Computed values

With r²SCAN+rVV10, we obtain for Ba2AsF (space group Fdd2) a net magnetic moment μ of 0.0 μB per atom.

With r²SCAN, we obtain for A-site-ordered spinel Cr₄CuInSe₈ a ΔE_f of -0.8 eV per atom.

Calculations on BaMo3O3N2 (space group P-4m2) (compare: mixture) with GGA-PBEsol yield a volume calculated with the PBEsol functional of 12.21 A^3/atom, a PBEsol formation enthalpy ΔH_f at 0 K of -1.617 eV per atom and a PBEsol max. site moment of 0.00 μB.

Calculations on As₃Ga₂Mn (space group Imm2) with r²SCAN yield a density ρ of 5.04 g/cm³, an energy above the convex hull of competing phases of 127 meV per atom, a cohesive energy of 3.24 eV per atom and an electronic density of states at the Fermi level N(E_F) of 0.26 per eV per atom.